adsorbate-free Rh(111), surface Rh atom (bonded to 9 Rh, and to Cl and Mo of the adsorbate; 0.1 Å above the adsorbate-free surface's top heavy atom) beside reacted MoOCl4 (split into Cl2MoO (on Rh) and 2 × Cl (on Rh)), coverage 1.01 per nm² / PBEsol ΔSCF on r2SCAN+rVV10 geometries (remark: its lab check passed, but had no case like this; other products may be lower) / Rh 3d5/2 binding energy (referenced to the Fermi level, calibrated to one measured line): 307.08 eV / ΔBE(Rh 3d5/2) vs. the substrate peak: -0.13 eV